Calculated properties

[DFT (PBEsol)] SrCuMnSe3 (space group Cmcm), (110) surface, 3.7 Å film: E_surf = 0.46 J m-2
[vdW-DF] IrPdSi2 (space group Pmc21), (010) surface, 12.1 Å film (remark: doubtful: it includes the strain energy of another functional's geometry): E_surf = 1.64 J m-2
[DFT (PBEsol)] rubidium silver bismuth chloride (Rb₂AgBiCl₆) (space group I4/m), (100) surface, d_slab = 7.3 Å: E_surf = 0.20 J m-2
[DFT (r2SCAN)] NbWMo (space group I4mm), (110) surface, 11.2 Å film: E_surf = 2.99 J m-2
[DFT (PBEsol)] scandium indium nitride (ScIn₂N₃) (space group P3m1), (112̄0) surface, d_slab = 3.5 Å: E_surf = 1.32 J m-2
[HSEsol] magnesium vanadium gallium carbide (MgV₄GaC₂) (space group P6̄m2), (112̄0) surface, d_slab = 4.4 Å (remark: doubtful: it includes the strain energy of another functional's geometry): E_surf = 2.54 J m-2
[SOGGA] MnVSb₂O₈ (space group Cmmm), (100) surface, d_slab = 9.7 Å (remark: doubtful: it includes the strain energy of another functional's geometry): E_surf = 0.62 J m-2
[r2SCAN+rVV10] CoPt₃ intermetallic (space group R3̄m), (112̄0) surface, d_slab = 8.2 Å (remark: doubtful: it includes the strain energy of another functional's geometry): E_surf = 2.58 J m-2
[PET-OMat-S (machine-learned potential)] vanadium bismuth oxide (VBiO₃) (space group Pnma), (100) surface, d_slab = 5.6 Å: E_surf = 0.78 J m-2
[HSE12] mercury tin sulfide (HgSnS) (space group P3m1), (112̄0) surface, d_slab = 9.9 Å (remark: doubtful: it includes the strain energy of another functional's geometry): E_surf = -0.02 J m-2
[PET-OMat-S (machine-learned potential)] nickel tin arsenide (Ni₈SnAs₂) (space group P1̄), (100) surface, d_slab = 8.2 Å: E_surf = 1.26 J m-2
[DFT (r2SCAN)] Au₃Cu intermetallic (space group I4/mmm), (100) surface, d_slab = 7.9 Å: E_surf = 1.19 J m-2